r2SCAN+rVV10 run on α-cristobalite SiO2(101) with a single-silanol density of 4.9 nm⁻², band of the Si-O stretch of O bonded to Hf and Si (mixed with the Hf-O stretch of O bonded to Hf and Si; one mode per cell) at the reacting site after the step O-HfCl3* + H2 → O-HfHCl2* + HCl (earlier: HfCl4 binds at O-H and loses Cl as HCl), 1.6 nm² cell (remark: not checked against measurements; the product may have lower forms) finished: IR intensity per cell from the dynamic dipole normal to the surface = 280 km/mol